Computed values

r²SCAN+rVV10 gives Au adatom at a close-packed Ni(100) step (remark: this method missed its lab check on metal adatoms) a step-foot adsorption energy, E<sub>ads</sub> = E(slab+atom) − E(slab) − E(atom) of -4.223 eV.

DFT-PBEsol predicts that a single adatom of Fe at a step of type A (square microfacet) on Ag(111) (remark: the same calculation in r2SCAN+rVV10 missed its lab check on metal adatoms) has a step-foot adsorption energy, E<sub>ads</sub> = E(slab+atom) − E(slab) − E(atom) of -3.426 eV.

RPBE predicts that a single adatom of Ag at a step of type A (square microfacet) on Rh(111) (remark: the same calculation in r2SCAN+rVV10 missed its lab check on metal adatoms) has a step-foot adsorption energy, E<sub>ads</sub> = E(slab+atom) − E(slab) − E(atom) of -2.435 eV.

DFT-PBEsol predicts that a single silver adatom at the B-type step edge, with its triangular microfacet, on platinum (111) (remark: the same calculation in r2SCAN+rVV10 missed its lab check on metal adatoms) has a step-foot adsorption energy, E<sub>ads</sub> = E(slab+atom) − E(slab) − E(atom) of -3.349 eV.